Computed values

According to r²SCAN, orthorhombic Rb$_2$CdSiO$_4$ (C222$_1$) has a magnetic moment of 0.00 Bohr magnetons per atom.
At the PBE level, the Ir contact on Si(110) with 3 monolayers of BeSe in between shows an energy barrier for electrons of 1.14 eV, a common logarithm of the midgap density of states (DOS) of 13.08 per eV and cm² and a work per unit area to separate the interface into two free surfaces of 0.922 J m⁻².
According to r2SCAN+rVV10, orthorhombic ordered ZrTa$_{0.5}$Nb$_{0.5}$(001) surface (Immm) has an E$_{surf}$ of 2.16 J m⁻².
According to r²SCAN, triclinic Na$_2$SiTeO$_6$ (P-1) has a formation energy with respect to competing phases of 50 meV atom⁻¹.
According to r2SCAN+rVV10, zincblende gallium phosphide (F-43m) has a volumetric mass density of 4.16 g/cm3, a formation energy with respect to competing phases of -438 meV atom⁻¹ and an E$_{coh}$ per atom of 3.80 eV atom⁻¹. Experimentally, GaP (F-43m) has a density of 4.138 g/cm³ (zinc blende) and a cohesive energy of 3.7 eV per atom.
At the r²SCAN level, tetragonal TbCoGa$_5$ (P4/mmm) shows a ΔE$_f$ of -0.46 eV atom⁻¹.
According to learned potential, on a structure that it relaxed and DFT didn't, hexagonal MgRh$_6$Ge$_4$(20-21) surface (P-6m2) has a nitrogen adatom adsorption energy E$_{ad}$ predicted by an ML potential on its own relaxed structure of -0.26 eV, an oxygen adatom adsorption energy E$_{ad}$ predicted by an ML potential on its own relaxed structure of 0.07 eV and a ΔE$_{ads}$(N*) − ΔE$_{ads}$(O*) (MLFF energies, MLFF-optimised structures) of -0.33 eV.
At the RPBE level, the (103) surface of ThNi2Si2 (I4/mmm) shows an energy of hydrogen adsorption with the revised Perdew–Burke–Ernzerhof (RPBE) functional of -0.30 eV.
At the r2SCAN+rVV10 level, the (10-2) surface of Ba3PN (P21/c) shows an ionization potential (IP) of 2.78 eV.
According to the study of a defect (r2SCAN+rVV10, against HSE06's band edges), $\mathrm{H_{i}}$ in monoclinic CuTe$_2$Br (P2$_1$/c) has a defect formation energy for a midgap Fermi level, minimized over the allowed atomic chemical potentials of 1.57 eV.
According to r²SCAN, rhodium(III) oxide(II) has a magnetic moment of 0.00 Bohr magnetons per atom.
According to r²SCAN, tetragonal BiNpO (P4/nmm) has a ΔE$_f$ of -2.10 eV atom⁻¹.
At the r2SCAN level, lithium-doped SnS with a dopant concentration of 10^18.5 cm⁻³, annealed at 250 °C after growth at 350 °C, an anion share of 1 and a hydrogen partial pressure of 10^−2 bar (remark: hydrogen from H2 or its compound with the anion, whichever gives it the lower chemical potential; in holes, at the solubility limit) shows a log10 doping limit (cm⁻³) of 20.27.
According to PBEsol, AlN: AlN with 1 Sc and 2 H added, and 1 Al removed, in charge state +2, structure 0d644b has a ΔE vs. initial structure of -0.37 eV.
At the r²SCAN level, orthorhombic Cs$_2$BiF$_5$ (Cmcm) shows a ΔE$_f$ of -2.81 eV atom⁻¹.
According to effective-mass theory with HSE06 parameters and dopant level, in ionisation statistics, magnesium-doped GaP (dopant concentration 5×10¹⁶/cm³, strain +0.28%) has a temperature of free-carrier freeze-out of 145 K.